{"formula": "α-BeO", "case": "Si-for-Be substitution (Si_{Be}), charge state +2", "xc": "r2SCAN + T-matrix", "remark": "not checked against measurements; the defect's scattering is probably a little low; a charged defect's resonance can depend on the cell's size", "lowest phonon scattering resonance frequency (sharp or broad) from phase-shift analysis [THz]": 9.7}
{"formula": "monoclinic HfO2", "sg": "P21/c", "case": "vacancy on O's site, fourfold O site, charge +2", "xc": "r2SCAN + T-matrix", "remark": "not checked against measurements; the defect's scattering is probably a little low; a charged defect's resonance can depend on the cell's size; the host's anharmonic force constants fit less well than usual; a lower structure may have been missed; this charge state may not be the stable one", "lowest phonon scattering resonance frequency (sharp or broad) from phase-shift analysis [THz]": 5.3}
{"formula": "3C-SiC", "sg": "F-43m", "case": "Se on C's site, charge +1, 1 unpaired electron", "xc": "PBEsol (partly with r2SCAN force constants) + T-matrix", "remark": "not checked against measurements; the defect's scattering is probably a little low; a charged defect's resonance can depend on the cell's size; leaves out scattering by the defect's spin or reorientation", "lowest phonon scattering resonance frequency (sharp or broad) from phase-shift analysis [THz]": 4.9}
{"formula": "Ge-I", "case": "interstitial Ni (Ni_{i}), neutral charge state", "xc": "HSE06 (partly with r2SCAN force constants) + T-matrix", "remark": "not checked against measurements; rough, as an atom is too loosely held to be harmonic", "lowest phonon scattering resonance frequency (sharp or broad) from phase-shift analysis [THz]": 1.6}
{"formula": "B3 AlAs", "case": "interstitial B (B_{i}), charge state +1", "xc": "r2SCAN + T-matrix", "remark": "not checked against measurements; the defect's scattering is probably a little low; a charged defect's resonance can depend on the cell's size", "lowest phonon scattering resonance frequency (sharp or broad) from phase-shift analysis [THz]": 2.0}
{"formula": "zinc blende Ge0.5Si0.5", "sg": "F-43m, cubic", "case": "interstitial O (O_{i}), ordered approximant, zero net defect charge", "xc": "r2SCAN + T-matrix", "remark": "not checked against measurements; the real, disordered material conducts heat much less well; rough, as an atom is too loosely held to be harmonic", "lowest phonon scattering resonance frequency (sharp or broad) from phase-shift analysis [THz]": 1.1}
{"formula": "diamond cubic Si", "sg": "Fd-3m", "case": "Rh on Si's site, charge +1", "xc": "PBEsol (partly with r2SCAN force constants) + T-matrix", "remark": "not checked against measurements; from a small supercell, whose images affect the defect strongly", "lowest phonon scattering resonance frequency (sharp or broad) from phase-shift analysis [THz]": 2.4}
{"formula": "monoclinic Ga2O3", "case": "Au-for-Ga substitution (Au_{Ga}), charge-neutral, on the Ga(oct) sublattice", "xc": "r2SCAN + T-matrix", "remark": "not checked against measurements", "lowest phonon scattering resonance frequency (sharp or broad) from phase-shift analysis [THz]": 3.1}
{"formula": "diamond (carbon)", "case": "substitutional Er, charge -1", "xc": "r2SCAN + T-matrix", "remark": "not checked against measurements", "lowest phonon scattering resonance frequency (sharp or broad) from phase-shift analysis [THz]": 3.0}
{"formula": "zinc blende GaAs", "case": "interstitial Na (Na_{i}), charge state +1", "xc": "r2SCAN + T-matrix", "remark": "not checked against measurements; the defect's scattering is probably a little low; a charged defect's resonance can depend on the cell's size", "lowest phonon scattering resonance frequency (sharp or broad) from phase-shift analysis [THz]": 3.6}
{"formula": "bixbyite In2O3", "sg": "Ia-3", "case": "As on In's site, S6-symmetric In site, charge +2", "xc": "r2SCAN + T-matrix", "remark": "not checked against measurements; the defect's scattering is probably a little low; a charged defect's resonance can depend on the cell's size", "lowest phonon scattering resonance frequency (sharp or broad) from phase-shift analysis [THz]": 3.9}
{"formula": "ZnInGaO4", "sg": "R3m, rhombohedral", "case": "Er-for-Zn substitution (Er_{Zn}), ordered cell, defect charge +1", "xc": "PBEsol (partly with r2SCAN force constants) + T-matrix", "remark": "not checked against measurements; the defect's scattering is probably a little low; a charged defect's resonance can depend on the cell's size; the real, disordered material conducts heat much less well", "lowest phonon scattering resonance frequency (sharp or broad) from phase-shift analysis [THz]": 2.3}
{"formula": "wurtzite GaN", "sg": "P63mc, hexagonal", "case": "Ir-for-Ga substitution (Ir_{Ga}), charge state +2", "xc": "PBEsol (partly with r2SCAN force constants) + T-matrix", "remark": "not checked against measurements; the defect's scattering is probably a little low; a charged defect's resonance can depend on the cell's size; from a small supercell, whose images affect the defect strongly", "lowest phonon scattering resonance frequency (sharp or broad) from phase-shift analysis [THz]": 2.4}